Calculated properties

## Ru (P6₃/mmc), Zn substituting for Ru at the unstable stacking fault for 1/3[1̄21̄0] slip on (101̄0)
DFT-r2SCAN results
Bader charge of Zn at the site nearest the fault plane: 0.32 e
d_min(Zn–X) at the site nearest the fault plane, X = any neighboring atom: 2.557 Å
Bader charge of Zn far from the fault: 0.31 e
nearest-neighbor distance of Zn far from the fault: 2.664 Å
ΔV_rel at a site remote from the fault plane: 0.4 Å³

## the aqueous conversion of [Ta(C6H4O2)2(OH)(H2O)2] (pentagonal bipyramidal, singlet, ligand bound by 4 phenolic O) to [Ta(C6H4O2)(C6H5O2)(OH)2(H2O)2] (pentagonal bipyramidal, singlet, ligand bound by 3 phenolic O, protonated at phenolic O), balanced by liquid water; ligand, in any protonation state: catecholate
r²SCAN-D4/SMD//B3LYP-D4 with no outer waters results
remark: not checked against measurements
ΔG⦵ at 25 °C: 14.6 kJ mol⁻¹

## low-density a-InGaZnO₄ model with ρ = 5.53 g·cm⁻³, O atom (bonded to 3 Ga; to 1 In and 3 Ga without the defect; 2.54 Å from the defect) at an O vacancy (charge +2; the missing O was bonded to 2 Ga and 1 Zn; nearest metals Ga at 1.8 Å, Zn at 2.0 Å, Ga at 2.1 Å, Ga at 3.3 Å and Ga at 3.7 Å)
HSE06 on r²SCAN geometries results
remark: such values missed their lab check; a learned potential made the glass; the sign means little, as η is near 1
nuclear quadrupole coupling constant C_Q of ¹⁷O: -5.13 MHz

## BCl_ads on cobalt (0001)
rev-vdW-DF2 results
shortest B–Co bond length between adsorbate and surface: 2.00 Å
d(B–Cl) in the adsorbate: 1.74 Å